First-principles data

| Formula | Space group | System | Method | Change of the net moment by a vacancy [μB] |
|---|---|---|---|---|
| Mn4Co4Ni4GeSi3 | P4mm | neutral Co vacancy | r²SCAN | -2.2 |
| In2N3Ti5 | R-3m, no. 166 | neutral In-site vacancy (VIn) | r²SCAN | 0.00 |
| Mn3N4Ti | P4/mmm, no. 123 | neutral N-site vacancy (VN) | r²SCAN | 0.65 |
| MgBe10C4N2 | R-3m | neutral N vacancy | r²SCAN | 0.00 |
| Ag2Ba2Te3 | R-3m, no. 166 | neutral Ba-site vacancy (VBa) | r²SCAN | 0.00 |
| Mg29Zn8Sc2O40 | Pmm2 | neutral O vacancy | r²SCAN | 0.00 |
| O6TeW | R-3, no. 148 | neutral O-site vacancy (VO) | r²SCAN+U | 0.00 |
| CoGeTeO6 | Cm | neutral O vacancy | r²SCAN+U | 0.00 |
| bixbyite In2O3 | Ia-3, no. 206 | neutral In-site vacancy (VIn) | r²SCAN | 1 |
| Lu8N6Zr7 | R-3m, no. 166 | neutral N-site vacancy (VN) | r²SCAN | 0.00 |
| Ba11Bi4Te5 | Cc, no. 9 | neutral Te-site vacancy (VTe) | r²SCAN+rVV10 | 0.00 |
| AgGaLu2 | Fm-3m, no. 225 | neutral Ga-site vacancy (VGa) | r²SCAN | 0.00 |
| NTa2Zr | P4/nmm, no. 129 | neutral N-site vacancy (VN) | r²SCAN | 0.00 |
| K3O8ScV2 | P-3m1, no. 164 | neutral O-site vacancy (v_O) | r²SCAN | 0.00 |
| FeNi19O20 | C2/c, no. 15 | neutral Ni-site vacancy (VNi) | r²SCAN+U | 0.00 |
| Au14Ba13Bi14 | P-3, no. 147 | neutral Ba-site vacancy (VBa) | r²SCAN | 0.00 |
| Ge20RuTe2 | P-3m1, no. 164 | neutral Ge-site vacancy (VGe) | r²SCAN+rVV10 | 0.00 |
| S8Sc3Y4 | I4/mmm, no. 139 | neutral Sc-site vacancy (VSc) | r²SCAN | 0.00 |
| In2Mn2N5Ti4 | P-3m1, no. 164 | neutral In-site vacancy (VIn) | r²SCAN | 0.89 |
| CuPd4Sn5Zr5 | Imm2, no. 44 | neutral Zr-site vacancy (VZr) | r²SCAN | 0.00 |
| CdKP | P63/mmc, no. 194 | neutral Cd-site vacancy (VCd) | r²SCAN | 0.00 |
| Ni13MnO14 | P-1 | neutral Ni vacancy | r²SCAN+U | 0.00 |
| CNZr6 | P-31c, no. 163 | neutral N-site vacancy (VN) | r²SCAN | 0.00 |
| O5SbV | C2/c, no. 15 | neutral O-site vacancy (v_O) | r²SCAN+U | 0.00 |